DFT results

formula; symmetry; method; remark; magnetization M [Bohr magnetons per atom]
Ni5Rh2O8; Immm; r2SCAN+U; the magnetic order is undecided; 0.13